At the LAK on r2SCAN geometries level, a Ga atom (neighbours O at 1.81, 1.81 and 1.81 Å; nearest metal Ga at 2.73 Å; 1.76 Å from the defect) at an O vacancy (charge +1; the missing O was bonded to 2 Ga and 1 Zn; nearest metals Ga at 1.6 Å, Ga at 1.8 Å, Zn at 2.5 Å, Ga at 3.4 Å and Zn at 3.5 Å) in a-In–Ga–Zn–O with cation ratio In:Ga:Zn = 1:3:6 (remark: a learned potential made the glass; this form is never the stable one in HSE06) shows a s-orbital spin population in the atom's PAW sphere of 0.027 electrons, a p-orbital spin population in the atom's PAW sphere of 0.073 electrons and an on-site d spin population (PAW sphere) of 0.015 electrons.

According to LAK on r2SCAN geometries, an H atom (neighbours In at 1.77 Å (which has 3 O), Ga at 1.94 Å (4 O); nearest O at 2.30 and 2.65 Å) at an O vacancy holding one H (charge 0; as H on metal; the missing O was bonded to 3 In; nearest metals In at 2.1 Å, In at 2.1 Å, In at 2.2 Å, Zn at 2.9 Å and Ga at 3.5 Å) in a-InGaZnO4 model prepared by cooling at 3 K/ps (remark: a learned potential made the glass; it may ionize in a larger cell; this form is never the stable one in HSE06) has a s-orbital spin population in the atom's PAW sphere of 0.027 electrons.

At the LAK on r2SCAN geometries level, a Ga atom (neighbours O at 1.82, 1.89, 1.90 and 1.92 Å; nearest metal Zn at 3.03 Å; 4.65 Å from the defect) at an O vacancy (charge +1; the missing O was bonded to 2 Ga and 1 Zn; nearest metals Ga at 1.6 Å, Zn at 2.6 Å, Ga at 2.7 Å, Ga at 2.9 Å and Ga at 3.1 Å) in a-In–Ga–Zn–O with cation ratio In:Ga:Zn = 1:2:1 (remark: a learned potential made the glass; this form is never the stable one in HSE06) shows a s-orbital spin population in the atom's PAW sphere of 0.005 electrons, a p-orbital spin population in the atom's PAW sphere of 0.004 electrons and an on-site d spin population (PAW sphere) of 0.002 electrons.

At the LAK on r2SCAN geometries level, a Ga atom (neighbours O at 1.87, 1.87, 1.89 and 1.92 Å; nearest metal Ga at 2.90 Å; 3.04 Å from the defect) at an O vacancy holding one H (charge 0; as H on metal; the missing O was bonded to 3 Ga; nearest metals Ga at 1.9 Å, Ga at 2.0 Å, Ga at 3.0 Å, Ga at 3.0 Å and Ga at 3.0 Å) in amorphous-phase Ga2O3 (remark: a learned potential made the glass; this form is never the stable one in HSE06) shows a s-orbital spin population in the atom's PAW sphere of 0.001 electrons, a p-orbital spin population in the atom's PAW sphere of -0.002 electrons and an on-site d spin population (PAW sphere) of 0.001 electrons.